Computed values

Formula & Space group & Case & expt. & Method & Remark & Result \\
\hline
initially bare Ge(100), with buckled dimers (p(2×2)), after adsorbing 12.5 F per nm² & - & 1.28 nm² cell & - & HSE06//r2SCAN+rVV10 & a rebuilt layer, which a real surface needn't reach; r2SCAN+rVV10 missed its lab check on level shifts & E$_{v}$ of the slab relative to E$_{vac}$ -7.62 eV; conduction band edge position of the slab vs. vacuum -6.06 eV \\
the gas-phase dissociative ionization e⁻ + CFBrI → CFBr⁺ + I + 2 e⁻ & - & - & - & PBE0-D3(BJ)//ωB97X-D3(BJ) & not checked against measurements & thermochemical threshold at 0 K 11.20 eV \\
bare NiAl(110) surface & - & surface Ni atom (bonded to H, 6 Al and 4 Ni; 0.2 Å below the adsorbate-free surface's top heavy atom; one of 2 alike) beside reacted HI (split into I (on Al and Ni) and H (on Ni)), coverage 1.08 per nm² & - & r2SCAN+rVV10 & other products may be lower & bonded Ni–H distance 1.69 angstrom; shortest Ni–Al bond length 2.41 angstrom; largest bonded Ni–Al distance 2.53 angstrom; d$_{min}$(Ni–Ni) 2.72 angstrom; Ni-Ni bond length (max) 2.91 angstrom \\
electron-attachment-induced cleavage of vapor-phase PtF$_{5}$ into neutral PtF$_{4}$ and the atomic fluorine anion & - & - & - & r2SCAN-D4//ωB97X-D3(BJ) & not checked against measurements & thermochemical threshold at 0 K -1.71 eV \\
rs-AlN with 16.7 cation% Ca and 16.7 cation% Si & - & stress-free, one quasi-random Al32Ca8Si8N48 cell & - & DFT (r2SCAN) & the same calculation in r2SCAN+rVV10 missed its lab check & relative energy with respect to the wurtzite phase 446.7 meV per formula unit \\
(100) surface of HfF$_{4}$ & - & top Hf atom (originally bonded to 6 F) carrying 3 H (the surface has 3 F fewer), 1.52 nm² cell & - & r2SCAN+rVV10 & - & QTAIM charge of the Hf atom 2.60 e; summed ligand Bader charge -1.65 e; outward atomic displacement of Hf -0.08 angstrom; minimum bond length of the Hf atom to the surface 2.13 angstrom; number of bonds still linking the Hf atom to the surface 3 \\
TiSi$_{2}$ (titanium disilicide) & Fddd & (111)-oriented surface, outer planes as cut: Si/Si/Si/Ti at depths of 0.0/0.3/1.2/1.5 Å, axes: 4.8 × 8.3 × 8.5 Å & TiSi2 (Fddd): work function = 4 eV & rev-vdW-DF2 & not checked against measurements & work function φ 5.1 eV \\
gaseous WCp⁺ & - & quintet, cation of: (cyclopentadienyl)tungsten & - & ωB97M-V//ωB97X-D3(BJ) & a ground state's spin is unsure; the ion may have a lower form & E$_{el}$(S = 1) − E$_{el}$(S = 2) 0.01 eV \\
single Ru atom on free-standing ML 1H-MoS$_{2}$ with an in-plane S divacancy, both vacancies in the top face at adjacent sites & - & - & - & rev-vdW-DF2 on r2SCAN+rVV10 geometries & the same calculation in r2SCAN+rVV10 missed its lab check & E$_{ads}$ at the most favorable site, referenced to the isolated atom, positive for binding 5.33 eV; energy at the top of the pass-through barrier, relative to the atom far from the sheet -2.54 eV; relative energy of the deepest site (zero: adatom on pristine sheet) -2.13 eV; energy at the through-sheet saddle point with respect to an adatom on the defect-free sheet 0.66 eV \\
Ta(HN(CH3)2)(N(CH3)2)2(NH2) adsorbed on N-terminated ε-TaN(10-11) & - & - & - & rev-vdW-DF2 & - & net Bader charge of the adsorbate -0.20 e; ΔΦ upon adsorption (1 adsorbate per 1.96 nm²) -1.12 eV; highest adsorbate normal-mode frequency (harmonic approximation) 3467 cm⁻¹ \\
gas-phase dissociative ionization e⁻ + SeCl(OiPr) → SeCl⁺ + OiPr + 2 e⁻ & - & - & - & ωB97M-V//ωB97X-D3(BJ) & not checked against measurements & thermochemical threshold at 0 K 11.69 eV \\
clean Mo(110) & - & C atom (in C2H6Al; bonded to 3 H and Al) of the adsorbed product of the step AlMe3 → AlMe2* + Me*, coverage 0.89 per nm² & - & r2SCAN+rVV10 & the product may have lower forms & bonded C–H distance 1.09 angstrom; bonded C–Al distance 1.96 angstrom; height along the surface normal, measured from the adsorbate-free slab's topmost heavy atom 3.9 angstrom \\